Ge(100)-(2×1), with one OH and one H on each dimer, and every OH on the same side of the row, surface Ge atom (bonded to O and 3 Ge; 1.7 Å below the surface's top heavy atom; one of 4 alike) / r²SCAN on r²SCAN+rVV10 geometries / ground-state q_Bader(Ge) 0.64 e / net Bader charge of the core-ionized germanium atom, core-hole charge included 0.40 e